compound; space group; case; method; remark; result
InAs; No. 216; antiphase boundary on (110), after sliding sideways from the ideal structure, repeated every 30 Å; TASK on r2SCAN geometries; not checked against measurements; computed band gap without the fault 0.678 eV
a-Si4O5N2; -; one Ne atom, at one cell's bottleneck, in a ring of 7 Si, 2 N and 5 O atoms, centred 2.11 Å from the nearest atom of the undisturbed glass, closest contact Ne to N 2.31 Å; rev-vdW-DF2 on r2SCAN+rVV10 geometries; "not checked against measurements; a learned potential made the glass; the barrier is only a lower bound for its path; the top is approximate, as no saddle converged"; "barrier to permeation (highest point of the easiest path through the glass, relative to the free gas) 1.18 eV; barrier to diffusion (highest point of the easiest path through the glass, relative to the lowest site) 1.25 eV"
atomic H adsorbed on Ni-terminated δ-Ni2Si(100) (axes b < a < c) precovered with 1.9 (EtCp) per nm²; -; 1.57 nm² cell; RPBE//rev-vdW-DF2; "the same calculation in rev-vdW-DF2 missed its lab check on clean surfaces; the clean surface's cell may differ in width"; change in adsorption energy from the clean surface (positive if weaker) 0.25 eV
gas-phase reaction RuCp2 + Si(OH)3(Si(OH)3) → Ru(Si(OH)3)Cp + Si(OH)3(cyclo[CHCHCHCHCH]); -; "second reactant: a molecular model of an oxygen vacancy, which is an Si-Si bond; surface modeled: silica"; ωB97X-D3(BJ); -; "transition-state entropy at 298 K and 1 bar (relative to the separated reactants, singlet path, step 2 of 2) -210.4 J/(mol K); zero-point contribution to the transition-state enthalpy (relative to the separated reactants, singlet path, step 2 of 2) 7.7 kJ/mol"
SiC; P63mc; 4H polytype, in hydrostatic tension; DFT (r2SCAN); -; "distance between the Si-C neighbours that the load stretches most (at 10% mean linear strain) 2.093 Å; distance between the Si-C neighbours that the load stretches most (at 12% mean linear strain) 2.136 Å; distance between the Si-C neighbours that the load stretches most (at 14% mean linear strain) 2.181 Å; distance between the Si-C neighbours that the load stretches most (at 16% mean linear strain) 2.237 Å; distance between the Si-C neighbours that the load stretches most (at 18% mean linear strain) 2.285 Å"
MoSi2; No. 139; Mo vacancy migration, self-diffusion; optB86b-vdW on r2SCAN geometries; "not checked against measurements; a structure wasn't relaxed in its final electronic state; activation energies built on it missed their lab check"; "migration barrier (within the (001) plane) 6.03 eV; upper bound on the migration barrier (in all three dimensions) 8.66 eV"
MoO2Cl2* + AlH3* → AlH3Cl* + MoO2Cl* on Mo(110); -; -; harmonic transition-state theory on optB88-vdW//rev-vdW-DF2; "the same calculation in rev-vdW-DF2 missed its lab check on barriers; a bond is so stretched that an adsorbate may be little more than its pieces; only an estimate, as no saddle converged"; log10 of the backward rate constant in s⁻¹ (300 °C, per site at unit coverages) -0.7
YAG (Y3Al5O12); Ia-3d; interstitial B; DD-RSH-CAM; "a lower state may be missing; a charge may not be stable; the host's gap may be too wide; this method missed its lab check"; "transition level above valence band (+1/0) 6.74 eV; transition level below conduction band (+1/0) 1.35 eV; transition level above valence band (0/-1) 6.95 eV; transition level below conduction band (0/-1) 1.14 eV"
aqueous [Cu(H2PO2)(H2O)5]⁺ ion; -; "octahedral, doublet, ligand bound by 1 O; ligand, in any protonation state: hypophosphite"; B3LYP-D4/C-PCM with no outer waters; -; "O-H bond length of the most positive H 0.972 Å; zero-point energy 393.3 kJ/mol; coordination number of Cu 6"
Ir(111)-(2×2) with 0.25 ML of O in fcc sites; -; "C atom (in C2H5; bonded to 2 H and C, and to O of the surface) of reacted GaEt3 (split into C2H5Ga (on Ir and O), C2H5 (on O) and C2H5 (on Ir)), coverage 0.98 per nm²"; RPBE ΔSCF on r2SCAN+rVV10 geometries; "not checked against measurements; other products may be lower"; core-level C 1s binding-energy shift (relative to C bonded to 2 H, C and Ga in gaseous GaEt3, after adding the adsorbate-free surface's work function) 1.41 eV
otherwise H-terminated Si(110); -; reaction SiCl4(g) → SiCl3* + Cl* (dissociative adsorption) at two bonded surface atoms (bare Si and bare Si), 1.25 nm² cell; RPBE//r2SCAN+rVV10; r2SCAN+rVV10 missed its lab check on barriers; "activation barrier (from the adsorbed state) 0.62 eV; transition-state energy (relative to the separated reactants) 0.83 eV; reverse barrier 1.92 eV; overall barrier (largest rise from any state to a later one) 0.83 eV"
the gas-phase reaction Ru(CO)4(NCMe) → Ru(CO)3(NCMe) + CO; -; NCMe: acetonitrile; ωB97M-V//PBE0-D3(BJ); this method missed its lab check; "bond dissociation enthalpy at 298 K 107.1 kJ/mol; Gibbs energy of reaction at 298 K and 1 bar 58 kJ/mol; Gibbs energy of reaction at 500 K and 1 bar 24 kJ/mol; Gibbs energy of reaction at 700 K and 1 bar -10 kJ/mol"
Al2Cu; No. 140; C trapped at a vacancy of Cu; RPBE on rescaled r2SCAN geometries; not checked against measurements; "log10 of the vacancies per host atom needed to trap half of the C (100 °C) -5.5; log10 of the vacancies per host atom needed to trap half of the C (400 °C) -3.7; log10 of the vacancies per host atom needed to trap half of the C (800 °C) -2.9"
pseudomorphic Ni on the bare W-face of WC(0001); -; -; r2SCAN+rVV10; -; biaxial misfit strain (positive if stretched) (against its own fcc (111)) 18.6 %
Ru(0001) surface with a monolayer of hydrogen adsorbed at fcc hollow sites; -; "O atom (in HO2; bonded to H and O, and to Ru of the surface) of reacted O2 (turned into HO2 (with H from the slab, on Ru)), coverage 0.99 per nm²"; RPBE ΔSCF on r2SCAN+rVV10 geometries; "not checked against measurements; other products may be lower"; core-level O 1s binding-energy shift (relative to O bonded to 2 H in gaseous H2O, after adding the adsorbate-free surface's work function) -2.89 eV
corundum (Al2O3); -; Ga_Al–V_Al complex, in the lowest form on its migration path; DFT (PBEsol); "a rival form or path lies close; not checked against measurements"; "lowest principal value of the elastic dipole (positive if it expands the crystal) (charge -3, Fermi level at the valence band top) 2.5 eV; middle principal value of the elastic dipole (positive if it expands the crystal) (charge -3, Fermi level at the valence band top) 20.8 eV; highest principal value of the elastic dipole (positive if it expands the crystal) (charge -3, Fermi level at the valence band top) 20.8 eV"